Calculated properties

PBEsol ΔSCF on HSE06+D3(BJ) geometries run on non-crystalline HfO2 on top of a single WS2 monolayer, S atom (bonded to 3 W at 2.36 to 2.38 Å; 3.2 Å from the defect's centre; 1.4 Å into the monolayer WS2 from the other interface) at an S vacancy (charge -1; spin moment 1 μB; 1.5 Å into the monolayer WS2 from the interface) in a stack (remark: atoms' shifts narrowly missed their lab check; one small model of the interface) finished: initial-state part of the S 2p shift (relative to the mean line inside the monolayer WS2 without the defect) = -0.66 eV, final-state (screening) part of the S 2p shift (relative to the mean line inside the monolayer WS2 without the defect) = 0.07 eV
PBEsol ΔSCF on HSE06+D3(BJ) geometries run on non-crystalline SiO2 on top of a single MoS2 monolayer, S atom (bonded to 3 Mo at 2.36 to 2.37 Å; 0.7 Å from the defect's centre; 1.7 Å into the monolayer MoS2 from the interface) at an S vacancy (charge -1; spin moment 1 μB; 1.5 Å into the monolayer MoS2 from the interface) in a stack (remark: atoms' shifts narrowly missed their lab check; one small model of the interface; includes a wider rearrangement of the stack; atoms move off their sites) finished: initial-state part of the S 2p shift (relative to the mean line inside the monolayer MoS2 without the defect) = -0.51 eV, final-state (screening) part of the S 2p shift (relative to the mean line inside the monolayer MoS2 without the defect) = 0.12 eV